Computed values

Formula	Space group	Functional	Result
Mg2PbP2	P-4m2	RPBE	near-Fermi-level density of states (DOS, window half-width ≈ 0.2 eV) 0.410 states/eV per atom
MoTaN	P3m1, #156	PBE	near-Fermi-level density of states (DOS, window half-width ≈ 0.2 eV) 0.644 states/eV per atom; mean Fermi velocity ⟨v_F⟩ 5.359 10⁵ m/s; orientationally averaged unscreened plasma frequency 6.505 eV; ab-plane unscreened plasma frequency 6.224 eV; bare c-axis plasma frequency ω_p,c 7.032 eV; directionally averaged resistivity–mean free path product 6.853 10⁻¹⁶ Ω m²
Ta2GeC	P3m1	SevenNet-l3i5 (machine-learned potential)	incompressibility 136 GPa
TaHfC2	R-3m, #166	PBE	near-Fermi-level density of states (DOS, window half-width ≈ 0.2 eV) 0.227 states/eV per atom